Simulation summary

r2SCAN-L predicts that MgSc4Zr (P4/mmm) has a density of states within about 0.2 eV of the Fermi level of 1.480 states/eV per atom.

mTASK predicts that a (112̄0) slab of In₂GaP₂As (P3̄m1) (9.5 Å film) has a density of states within about 0.2 eV of the Fermi level of 0.245 states/eV per atom.

vdW-DF2 predicts that a (110) slab of intermetallic VRuGa (I4mm) (10.6 Å film) has a density of states within about 0.2 eV of the Fermi level of 0.759 states/eV per atom.

LDA gives a slab model of the (100) surface of intermetallic Zn₂In₃ (about 11 Å thick) a density of states within about 0.2 eV of the Fermi level of 0.449 states/eV per atom.

r²SCAN gives a (010) slab of scandium aluminum germanide ScAlGe (Cmcm) (4.9 Å film) a density of states within about 0.2 eV of the Fermi level of 0.299 states/eV per atom.

r²SCAN predicts that a (110) slab of intermetallic LaZnAl (C2/m) (7.9 Å film) has a density of states within about 0.2 eV of the Fermi level of 0.746 states/eV per atom.

PBEsol predicts that a (110) slab of intermetallic Mg₅La₂Y (I4/mmm) (7.7 Å film) has a density of states within about 0.2 eV of the Fermi level of 1.222 states/eV per atom.

HSE06 predicts that a (0001) slab of tin ditelluride (P3̄m1) (22.8 Å film) has a density of states within about 0.2 eV of the Fermi level of 0.453 states/eV per atom.

LDA predicts that a sheet of WSnS4 (Cm) (2 layers) has a density of states within about 0.2 eV of the Fermi level of 0.345 states/eV per atom.

r2SCAN+D3(BJ) gives In₄PAs₃ (R3̄m) a density of states within about 0.2 eV of the Fermi level of 0.518 states/eV per atom.

PBEsol predicts that a slab model of the (100) surface of intermetallic AgCu₇ (about 7 Å thick) has a density of states within about 0.2 eV of the Fermi level of 0.332 states/eV per atom.

r2SCAN+SOC predicts that a (110) slab of intermetallic BaY₄In₅ (P4/mmm) (8.0 Å film) has a density of states within about 0.2 eV of the Fermi level of 0.825 states/eV per atom.

optPBE-vdW gives a (101̄0) slab of intermetallic ScZn₂ (P6₃/mmc) (9.0 Å film) a density of states within about 0.2 eV of the Fermi level of 0.944 states/eV per atom.

SG4 gives a (001) slab of zirconium rhodium antimonide ZrRh₈Sb₂ (Immm) (18.2 Å film) a density of states within about 0.2 eV of the Fermi level of 0.975 states/eV per atom.

v2-sregTM gives V4W3 (I4/mmm) a density of states within about 0.2 eV of the Fermi level of 1.020 states/eV per atom.

r²SCAN gives intermetallic Ni₂In₃ (P3̄m1) a density of states within about 0.2 eV of the Fermi level of 0.313 states/eV per atom.

optB86b-vdW predicts that a slab model of the (100) surface of intermetallic FePtNi (about 8 Å thick (on the ordered crystal's own axes)) has a density of states within about 0.2 eV of the Fermi level of 1.013 states/eV per atom, a spin polarisation near the Fermi level of -63.68 % and a largest spin moment on one atom of 2.956 μB.

PBEsol gives the (100) surface of Pd2Au3In2 (C2/m) (8.6 Å film) (remark: doubtful) a density of states within about 0.2 eV of the Fermi level of 0.421 states/eV per atom.

PBEsol predicts that a (010) slab of YScMn₂CSi₂ (Cm) (9.2 Å film) has a density of states within about 0.2 eV of the Fermi level of 0.653 states/eV per atom and a spin polarisation near the Fermi level of 3.80 %.

LDA predicts that intermetallic BaAg (Pnma) has a density of states within about 0.2 eV of the Fermi level of 0.706 states/eV per atom.

HSE06 predicts that a (100) slab of calcium zinc platinum germanide CaZnPtGe₂ (I4̄m2) (4.2 Å film) (remark: doubtful) has a density of states within about 0.2 eV of the Fermi level of 0.274 states/eV per atom.

HSE06 gives a (100) slab of tungsten boride W₂B₃ (Imm2) (9.1 Å film) a density of states within about 0.2 eV of the Fermi level of 0.225 states/eV per atom.

WC predicts that a slab model of the (110) surface of intermetallic HgTl (about 11 Å thick, with Mg for the outermost Hg) (remark: doubtful) has a density of states within about 0.2 eV of the Fermi level of 0.472 states/eV per atom.

r²SCAN predicts that a (110) slab of intermetallic HfZrMoZn (P4mm) (11.9 Å film) has a density of states within about 0.2 eV of the Fermi level of 0.965 states/eV per atom.

HSE12s gives Sc₂SiSe (R3̄m) a density of states within about 0.2 eV of the Fermi level of 0.148 states/eV per atom.

r²SCAN gives a (001) slab of zirconium nickel phosphide ZrNi₄P₂ (P4₂/mnm) (8.9 Å film) a density of states within about 0.2 eV of the Fermi level of 0.727 states/eV per atom.

rVV10 predicts that a (110) slab of Heusler ScPd₂In (4.6 Å film) has a density of states within about 0.2 eV of the Fermi level of 0.594 states/eV per atom.

HSE06 predicts that a (100) slab of lanthanum scandium germanide La₂ScGe₂ (P4/mbm) (11.2 Å film) has a density of states within about 0.2 eV of the Fermi level of 0.538 states/eV per atom.

HSE06 gives the (010) surface of Co2Pt2NiAl (C2/m) (5.5 Å film) (remark: doubtful: the cells may be in different spin or electronic states, so their differences needn't come from the stated change) a density of states within about 0.2 eV of the Fermi level of 0.276 states/eV per atom, a spin polarisation near the Fermi level of 15.89 % and a largest spin moment on one atom of 2.317 μB.

v2-sregTM gives a (010) slab of plutonium (Fddd) (9.7 Å film) a density of states within about 0.2 eV of the Fermi level of 2.675 states/eV per atom.

PBEsol predicts that a (001) slab of indium gallium antimonide In₂GaSb₃ (C2/m) (16.8 Å film) has a density of states within about 0.2 eV of the Fermi level of 0.493 states/eV per atom.

rVV10+SOC predicts that the cobalt aluminum germanide CoAlGe (P4/nmm) has a density of states within about 0.2 eV of the Fermi level of 0.400 states/eV per atom, a largest spin moment on one atom of 0.479 μB and a largest orbital moment on one atom, in size of 0.004 μB.